Calculated properties

With r2SCANh, we obtain for molybdenum zinc nitride (Mo$_{3}$Zn$_{2}$N) [P4$_{1}$32, no. 213] a volume of 12.8 Å3/atom. Calculations on barium manganese ruthenium oxide (Ba$_{3}$Mn$_{2}$RuO$_{9}$) [R3m, no. 160] with PBEsol+DMFT at 600 K, paramagnetic yield a largest DMFT instantaneous local moment m$_{inst}$ along the spin quantisation axis of 3.10 Bohr magnetons, a DMFT long-time local moment along one axis in the paramagnetic state, maximum over sites of 2.88 Bohr magnetons and a PM-phase electronic gap within DMFT of 0.29 eV. Calculations on LiGeSbTe$_{3}$ [P3m1, no. 156] with DFT-HSE06 yield a calculated direct gap E$_{g}$^dir of 1.19 eV. With DFT-r2SCAN, we obtain for orthorhombic triiron boride(121) surface a work function of 4.53 eV. With DFT-r2SCAN, we obtain for TiVN [P4/nmm] a ρ of 5.69 g cm⁻³, an energy relative to competing phases of -23 meV per atom, a cohesive energy of 6.06 eV atom⁻¹ and a DOS at the Fermi level of 0.43 per eV per atom. With DFT-r2SCAN, we obtain for trirutile copper(II) tantalate a largest site-resolved magnetic moment of 0.72 Bohr magnetons, a magnetization of 0.00 T and an E(lowest non-FM order) − E(FM) of -16 meV per magnetic atom. With DFT-r2SCAN, we obtain for barium strontium oxide (Ba$_{3}$SrO$_{4}$) [Pm-3m, no. 221] a net magnetization of 0.00 μB/atom. With DFT-PBEsol, we obtain for tantalum molybdenum nitride (TaMoN) [P4/nmm, no. 129] a K$_{0}$ of 329 GPa.